the YCl3···N2H4 precursor complex on the gas-phase protolysis pathway to Y(NH2NH)Cl2 + HCl (singlet) was studied in ωB97X-D3(BJ), where its length of the Y–Cl bond that is cleaved in the reaction equals 2.49 angstrom, its Y-Cl MBO (bond broken on reaction) equals 0.89, its length of the H–N bond that is cleaved in the reaction equals 1.02 angstrom, its H-N MBO (bond broken on reaction) equals 0.95, its separation of the yttrium and nitrogen atoms between which the reaction forms a bond equals 2.46 angstrom and its Y-N MBO (bond formed on reaction) equals 0.52.

Within TASK, a Se vacancy with added O close to the interface between amorphous Al2O3 and the underlying monolayer WSe2 (1.6 Å into the monolayer WSe2 from interface 1) (remark: one site in one model; one charge is only metastable; includes a wider rearrangement of the stack; an unsure charge correction; the same calculation in HSE06 missed its lab check) is found to have a 0/-2 transition energy above the valence-band top of single-layer WSe2 of 1.82 eV and a -2/-3 transition energy above the valence-band top of single-layer WSe2 of 1.83 eV.